Crystal	Symmetry	System	Theory	Remark	Result
D019 Fe3Ga	-	-	r2SCAN+DMFT at 600 K with a fixed double counting, paramagnetic, with an assumed rate for phonons	-	resistivity at 600 K by DMFT 107 μΩ cm
K2NiF4-type Sr2RuO4	-	-	r2SCAN+DMFT at 600 K, paramagnetic, with an assumed rate for phonons	-	resistivity at 600 K by DMFT 175 μΩ cm
chromium iridium oxide CrIrO4	No. 65	-	r2SCAN+DMFT at 600 K, paramagnetic, with an assumed rate for phonons	with mostly assumed scattering	resistivity at 600 K by DMFT 239 μΩ cm; Seebeck coefficient at 600 K by DMFT -3.4 μV/K
tungsten molybdenum manganese boride W2MoMn3B4	No. 38	-	r2SCAN+DMFT at 600 K with a fixed double counting, paramagnetic, with an assumed rate for phonons	-	resistivity at 600 K by DMFT 93 μΩ cm; paramagnet's Seebeck coefficient at 600 K by DMFT 8 μV/K
intermetallic MnCoAl2	No. 139	double counting: fixed, bands: r2scan, kelvin: 600	r2SCAN+DMFT at 600 K with a fixed double counting, paramagnetic, with an assumed rate for phonons	-	resistivity at 600 K by DMFT 91 μΩ cm; paramagnet's Seebeck coefficient at 600 K by DMFT -8 μV/K
iron gallium germanide Fe15GaGe4	No. 166	double counting: fixed, bands: r2scan, kelvin: 600	r2SCAN+DMFT at 600 K with a fixed double counting, paramagnetic, with an assumed rate for phonons	-	resistivity at 600 K by DMFT 179 μΩ cm; paramagnet's Seebeck coefficient at 600 K by DMFT -14 μV/K
intermetallic HfFe6Al6	No. 71	-	r2SCAN+DMFT at 600 K with a fixed double counting, paramagnetic, with an assumed rate for phonons	-	resistivity at 600 K by DMFT 134 μΩ cm; Seebeck coefficient at 600 K by DMFT -0.3 μV/K
GdCo3ZnB	P6/mmm	-	r2SCAN+DMFT at 600 K with a fixed double counting, paramagnetic, with an assumed rate for phonons	with mostly assumed scattering	resistivity at 600 K by DMFT 44.6 μΩ cm; paramagnet's Seebeck coefficient at 600 K by DMFT -42 μV/K
barium lanthanum manganese oxide Ba2LaMn2O7	No. 139	-	PBEsol+DMFT at 600 K, paramagnetic, with an assumed rate for phonons	-	resistivity at 600 K by DMFT 974 μΩ cm; Seebeck coefficient at 600 K by DMFT -3.6 μV/K
manganese gallium carbide Mn3GaC	No. 221	-	r2SCAN+DMFT at 600 K with a fixed double counting, paramagnetic, with an assumed rate for phonons	-	resistivity at 600 K by DMFT 195 μΩ cm; paramagnet's Seebeck coefficient at 600 K by DMFT 4 μV/K
intermetallic Mn2FeAl3	No. 12	double counting: fixed, bands: r2scan, kelvin: 600	r2SCAN+DMFT at 600 K with a fixed double counting, paramagnetic, with an assumed rate for phonons	-	resistivity at 600 K by DMFT 135 μΩ cm; Seebeck coefficient at 600 K by DMFT -2 μV/K
magnesium iridium oxide MgIrO4	No. 13	double counting: following, bands: r2scan, kelvin: 600	r2SCAN+DMFT at 600 K, paramagnetic, with an assumed rate for phonons	with mostly assumed scattering	resistivity at 600 K by DMFT 174 μΩ cm; Seebeck coefficient at 600 K by DMFT -7.9 μV/K
NdNiO2	P4/mmm	-	r2SCAN+DMFT at 600 K, paramagnetic, with an assumed rate for phonons	with mostly assumed scattering	resistivity at 600 K by DMFT 311 μΩ cm
intermetallic Fe3Rh5	No. 65	-	r2SCAN+DMFT at 600 K with a fixed double counting, paramagnetic, with an assumed rate for phonons	-	resistivity at 600 K by DMFT 58 μΩ cm; Seebeck coefficient at 600 K by DMFT 0.2 μV/K
Heusler Pd2MnGe	-	-	r2SCAN+DMFT at 600 K with a fixed double counting, paramagnetic, with an assumed rate for phonons	-	resistivity at 600 K by DMFT 73 μΩ cm; Seebeck coefficient at 600 K by DMFT 23 μV/K
ErFe5Al7	Imm2	-	r2SCAN+DMFT at 600 K with a fixed double counting, paramagnetic, with an assumed rate for phonons	-	resistivity at 600 K by DMFT 142 μΩ cm; Seebeck coefficient at 600 K by DMFT -4.8 μV/K
intermetallic MnGaAl3	No. 74	-	r2SCAN+DMFT at 600 K with a fixed double counting, paramagnetic, with an assumed rate for phonons	with mostly assumed scattering	resistivity at 600 K by DMFT 131 μΩ cm; Seebeck coefficient at 600 K by DMFT -22.4 μV/K
intermetallic Ni2MnGa	No. 139	-	r2SCAN+DMFT at 600 K with a fixed double counting, paramagnetic, with an assumed rate for phonons	-	resistivity at 600 K by DMFT 101 μΩ cm; paramagnet's Seebeck coefficient at 600 K by DMFT 1 μV/K
intermetallic ScMn6Sn6	No. 191	-	r2SCAN+DMFT at 600 K with a fixed double counting, paramagnetic, with an assumed rate for phonons	-	resistivity at 600 K by DMFT 227 μΩ cm; Seebeck coefficient at 600 K by DMFT -3.5 μV/K
WFeB	Pnma	-	r2SCAN+DMFT at 600 K with a fixed double counting, paramagnetic, with an assumed rate for phonons	-	resistivity at 600 K by DMFT 86 μΩ cm
intermetallic MnCo5Ga4	No. 123	-	r2SCAN+DMFT at 600 K with a fixed double counting, paramagnetic, with an assumed rate for phonons	-	resistivity at 600 K by DMFT 108 μΩ cm; Seebeck coefficient at 600 K by DMFT -22 μV/K
molybdenum manganese boride MoMn3B4	No. 6	-	r2SCAN+DMFT at 600 K with a fixed double counting, paramagnetic, with an assumed rate for phonons	-	resistivity at 600 K by DMFT 105 μΩ cm; Seebeck coefficient at 600 K by DMFT 4.9 μV/K
MnCo6Al5	Cmmm	-	r2SCAN+DMFT at 600 K with a fixed double counting, paramagnetic, with an assumed rate for phonons	-	resistivity at 600 K by DMFT 158 μΩ cm
monoclinic FeGe	-	-	r2SCAN+DMFT at 600 K with a fixed double counting, paramagnetic, with an assumed rate for phonons	-	resistivity at 600 K by DMFT 127 μΩ cm